DFT results

LAK gives aluminum tantalum niobium oxide (Al2TaNbO8) (space group Cm) (remark: doubtful: it includes the strain energy of another functional's geometry) a formation energy per atom of -2.9 eV per atom.